Computed values

underdense amorphous InGaZnO4 of density 4.75 g/cm³, Ga atom (bonded to 4 O; 3.21 Å from the defect) at an O vacancy holding one H (charge -1; as H on metal; the missing O was bonded to 2 In and 1 Ga; nearest metals Ga at 1.7 Å, In at 2.6 Å, Ga at 3.2 Å, Zn at 3.3 Å and In at 3.5 Å)
functional: HSE06 on r²SCAN geometries
remark: such values missed their lab check; a learned potential made the glass; it may ionize in a larger cell; metals trap two of the electrons, and in HSE06 such forms are almost never as stable as charge +1; the sign means little, as η is near 1
NQCC C_Q for Ga-71: 9.5 MHz